r2SCAN+rVV10 predicts that S₄O₄ in Immm has a net moment of 0.0 μB/atom.
r2SCAN meta-GGA predicts that Ta2Os3In in P-3m1 has a net moment of 0.0 μB/atom.
G0W0 from r2SCAN gives HgF2 in Cmce a least direct gap by G0W0 from r2SCAN of 3.53 eV and an excess of the least direct gap over the band gap by G0W0 from r2SCAN of 0.05 eV.
r2SCANh predicts that Cs₅AuSn₄ in R-3 has a volume of 52 Å³/atom.
r2SCAN+rVV10 gives Cr2SnTe5 in P3 (remark: the magnetic order is undecided) a net moment of 0.7 μB/atom.
HSE06 hybrid DFT gives Tl₂O (thallous oxide) in P-3m1 a theoretical least direct gap of 1.22 eV.
HSEsol gives Cs₄Sb₂IBrCl₁₀ in P4mm an energy of formation of -1.4 eV/atom.
r2SCAN meta-GGA predicts that the (11-26) facet of LiSbF₆ (lithium hexafluoroantimonate(V)) in R-3 has a surface energy of 0.2 J/m2.